| formula | symmetry | case | method | remark | result |
|---|---|---|---|---|---|
| (110)-oriented Mo with a (2×1) superstructure of O in threefold hollows (one O per two surface Mo atoms) | - | reaction SiMe3(NMe2) → SiMe3* + NMe2* (SiMe3(NMe2) = (dimethylamino)trimethylsilane), in-plane cell area 1.12 nm², pressure of the gas 10 Pa | transition-state theory on optB88-vdW//r²SCAN+rVV10 | r2SCAN+rVV10 missed its lab check on sticking probabilities; the product can fall back, so it assumes a further step that takes 1 s | log10(r$_{net}$ / s⁻¹) per site at 150 °C, competing reactions neglected -0.5; log10(r$_{net}$ / s⁻¹) per site at 250 °C, competing reactions neglected -1.1; log10(r$_{net}$ / s⁻¹) per site at 350 °C, competing reactions neglected -2.9; log10(r$_{net}$ / s⁻¹) per site at 450 °C, competing reactions neglected -4.6 |
| the reaction SiCl2* → SiCl* + Cl* on Rh(211) | - | - | rev-vdW-DF2 | not checked against measurements | reaction energy E$_{rxn}$, non-interacting separate adsorbates -1.20 eV |
| hydrogen loss from adsorbed SiH$_3$F (SiH$_3$F* → SiH$_2$F* + H*) on the Si/Ti-terminated C54-TiSi$_2$(131) slab with bulk axes a < b < c | - | - | rev-vdW-DF2 | this method missed its lab check | forward barrier E$_a$,fwd, referenced to the adsorbed reactant 0.10 eV; transition-state energy relative to the gas-phase reactant -1.20 eV |
| bilayer-stepped 4H-SiC(0001):H surface | - | reaction H* + H* → H2(g) (recombinative desorption) at an atom of a step's edge and a top atom bonded to it (C-H and Si-H), surface cell area 2.62 nm² | ωB97M-V//r²SCAN+rVV10 | r2SCAN+rVV10 missed its lab check on barriers | barrier height 3.65 eV; activation energy of the reverse reaction starting from the adsorbed products 0.68 eV |
| a parallel bilayer of GaSe in AbbA BccB stacking | - | sites lettered from the bottom, anions in capitals | HSE06 on r²SCAN+rVV10 geometries | not checked against measurements | average electrostatic potential at the top-layer atoms relative to the bottom-layer atoms -15.9 mV |
| polar orthorhombic (Pca21) HfO2 with Zr on 25% of the cation sites, with the dopants filling adjacent cation planes in turn, normal to the polar phase's c axis | - | stress-free, Hf24Zr8O64 cell, single domain, axis 1 the long one and 3 along the polarization as counted from fluorite | r2SCAN | not checked against measurements | C44 95 GPa; C55 91 GPa; C66 134 GPa |
| beta-Si3N4 | P63/m | Mg on Si's site, charge 0, Cs symmetry, local vibrational mode: the 2nd highest of 6, mostly of atoms other than the defect's Mg | HSE06 at r²SCAN's lattice | may lie within the host's longitudinal optical band | harmonic vibrational frequency 1186 cm⁻¹ |
| the reaction Ir(cyclo[C(CHCH3)CHCHCHCH])* → Ir* + cyclo[C(CHCH3)CHCHCHCH]* on Ir(111) precovered with 5.8 O per nm² | - | 1.03 nm² cell | rev-vdW-DF2 | this method puts whole depositions too far uphill | reaction energy E$_{rxn}$, non-interacting separate adsorbates -0.33 eV |
| CO* on Co/Si-terminated CoSi$_2$(110) | - | 1.21 nm² surface supercell | rev-vdW-DF2 | a forced packing, past saturation | work function for an areal density of 11.5 adsorbates per nm² 6.29 eV; average net Bader charge on each adsorbate at 11.5 nm^-2 -0.51 e |
| Ruddlesden-Popper Sr$_2$TiO$_4$ with 2 Ti replaced by Sn per 4 formula units | - | lowest arrangement found, stress-free, space group P21/c, the ideal Ruddlesden-Popper cell's axes a ≤ b | LDA | not checked against measurements | a-axis lattice constant 3.931 Å; cell length b 3.931 Å; c 12.358 Å; cell volume divided by the number of formula units 95.50 Å^3; mean interoctahedral B–X–B bond angle 174.6 ° |
| Co | Fm-3m | free-standing 0.69 nm thick (100) film, 4 atomic layers, 300 K, current along [011] | r²SCAN on rescaled PBEsol geometries | not checked against measurements; a lower magnetic state may have been missed | ballistic conductance divided by width (G$_b$/W) 12.3 G₀/nm; conductance per unit cross-section in the ballistic limit 1.36 ×10¹⁵ S/m²; per-area ballistic conductance ratio (G/A)/(G/A)_bulk 1.05; σ/σ$_{bulk}$ (same constant τ) 0.987; majority-spin ballistic conductance fraction G$_{maj}$/(G$_{maj}$ + G$_{min}$) 46 % |
| reaction CH3CH(CH3)NCH(O)CHNCH(CH3)CH3* → iPr-dad* + O* on Ni(111) | - | iPr-dad: 1,4-diisopropyl-1,4-diazabutadiene | harmonic transition-state theory on r²SCAN+rVV10//rev-vdW-DF2 | the same calculation in rev-vdW-DF2 missed its lab check on barriers; its magnetic state may differ from rev-vdW-DF2's | lg(k$_{fwd}$/s⁻¹) at 200 °C 8.9; lg(k$_{fwd}$/s⁻¹) at 300 °C 9.7; lg(k$_{fwd}$/s⁻¹) at 400 °C 10.2; lg(k$_{rev}$/s⁻¹) at 300 °C, site-normalised, unit coverages 0.6 |
| gaseous Zr(OMe)2 | - | name: dimethoxozirconium | binary-encounter-Bethe (BEB) theory on Hartree-Fock orbitals with an ωB97M-V threshold | not checked against measurements; Hartree-Fock's electronic state may differ from DFT's; a ground state's spin is unsure; spin-contaminated | maximum total electron-impact ionization cross section 14.2 Å²; E(σ$_{max}$) for electron-impact ionization 72 eV |
| ZnInGaO$_4$ | No. 160 | substitutional rhenium impurity at the gallium site | r2SCAN | - | Bader charge of the Re atom in charge state +4 2.98 e; Bader charge of the Re atom in charge state +3 2.75 e; Bader charge of the Re atom in charge state +2 2.48 e; Bader charge of the Re atom in charge state +1 2.16 e; Bader charge of the Re atom in charge state 0 1.77 e |
| Au ad-cluster of 2 atoms on Cu(111) | - | lowest-energy geometry found, no chemical reaction with the support | PBEsol | the same calculation in r2SCAN+rVV10 missed its lab check | E$_b$/n relative to isolated adatoms (positive = attractive) 0.06 eV; reaction energy for cluster(N) → cluster(N−1) + isolated adatom, all adsorbed 0.11 eV; formation energy per metal atom (reference: bulk metal) 0.35 eV; binding energy per atom relative to free atoms (positive = bound) 3.38 eV |
| amorphous In$_2$O$_3$ | - | O atom (bonded to 3 In; 3.01 Å from the defect) at an O vacancy (charge +2; the missing O was bonded to 3 In; nearest metals In at 2.5 Å, In at 2.7 Å, In at 2.8 Å, In at 2.9 Å and In at 3.6 Å) | r2SCAN | such values missed their lab check; a learned potential made the glass | ¹⁷O C_Q 5.26 MHz; asymmetry η$_Q$ of the quadrupole coupling tensor 0.33 |
| MoF$_3$ | No. 167 | - | optB88-vdW//rev-vdW-DF2 | not checked against measurements; has imaginary modes; open d shells are described poorly without a U | E$_{form}$ -2.40 eV/atom |
| ZrSi2-type HfSi$_2$ | - | - | optB88-vdW//rev-vdW-DF2 | - | enthalpy of formation at 298 K (harmonic approximation) -0.475 eV/atom |
| a-In-Ga-O (cation ratio In:Ga = 1:1) | - | O atom (of a hydroxyl; neighbours Ga at 1.94 Å (which has 5 O), In at 2.18 Å (6 O), In at 2.54 Å (6 O); H at 1.022 Å; 1.02 Å from the defect) at interstitial H (charge +1; as a hydroxyl; nearest metals Ga at 2.4 Å, Ga at 2.5 Å, In at 2.5 Å, In at 2.6 Å and Ga at 3.1 Å) | r²SCAN ΔSCF | a learned potential made the glass; without the cell's charged background, about 0.2 eV higher per unit of positive charge | oxygen 1s core-level binding energy minus its mean value in the film without defects 1.17 eV |
| CaF2 | Fm-3m | P on Ca's site | G0W0@r²SCAN + r²SCAN relaxation energies | an unsure finite-size correction; a charge may not be stable; the host's gap may be too narrow; not converged with the cell's size; not checked against measurements | (-2/-3) level relative to the valence band maximum 9.28 eV; (-3/-4) level relative to the valence band maximum 9.38 eV |
| a-Ga-Zn-O (cation ratio Ga:Zn = 1:2) | - | O atom (bonded to 1 Ga and 3 Zn; 3.21 Å from the defect) at interstitial H (charge +1; as a hydroxyl; nearest metals Zn at 2.3 Å, Ga at 2.4 Å, Ga at 2.8 Å, Zn at 3.0 Å and Zn at 3.1 Å) | HSE06 on r²SCAN geometries | such values missed their lab check; a learned potential made the glass; includes a lasting rearrangement of the glass; the sign means little, as η is near 1 | ¹⁷O C_Q -3.27 MHz |
| GaAs | F-43m | Mn on Ga's site at the As core of the 90° Shockley partial, Burgers vector 1/6⟨112⟩, line along ⟨110⟩, glide plane (111), core structure: glide set, with the double-period reconstruction, one defect per 16.0 Å of line | r2SCAN | - | nearest-neighbor distance of Mn at the dislocation core, charge state -1 2.5 Å; Löwdin charge on Mn at the dislocation core in charge state -1 1.07 e; Hirshfeld μ(Mn), core site, charge state -1 4.37 μB; distance of the lowest-energy site from the dislocation core centre, charge state -1 0.7 Å; excess Voronoi volume of its most stable site in the clean dislocation core, for charge state -1 3.0 % |
| freestanding (010)-oriented monoclinic HfO$_2$ (P21/c) thin film with a thickness of 6 cation layers | - | 1 O adsorbed as peroxide per 26 Å² cell on each surface | one-shot HSE06 on r²SCAN+rVV10 orbitals and geometries | not checked against measurements | surface energy (mean of both faces, relative to the crystal and free O2 at 0 K) 1.51 J/m²; E − E$_{ref}$ (ref.: bulk monoclinic P21/c with isolated O$_2$ at 0 K) 415.2 meV per cation; energy to add oxygen from O$_2$ to the adsorbate-free film as peroxide, per added atom (negative if downhill) 0.135 eV; IP − IP_bare (each from the bulk valence band edge and averaged over both faces) -0.10 eV |
| bare Ru(0001) substrate | - | ordered monolayer of the alkyne C20H38 (R-C≡CH → RCC* + ½ H2, R = octadecyl) | rev-vdW-DF2 | this kind of calculation missed its lab check | most favourable monolayer density in terms of energy per molecule (of 3.97, 4.54 and 5.29) 3.97 molecules/nm² |